Calculated properties

With AM05, we obtain for Ag2Au4InMg4Pb (P2/m, monoclinic) a density of states within about 0.4 eV of the Fermi level of 0.290 states/eV per atom.

Calculations on Na2AgAuTe2 (P-6m2) with PBEsol yield a density of states within about 0.4 eV of the Fermi level of 0.039 states/eV per atom.